formula	symmetry	method	remark	highest zone-center phonon [cm-1]
Sb4S3Te3	Cm	PET-OMat-S+D3(BJ) (machine-learned potential)	without LO-TO splitting	235